DFT results

formula & space group & functional & V/N [A^3/atom] \\
\hline
Cu2TaNbO6 & C2/m & r²SCAN+D3(BJ) & 13.4 \\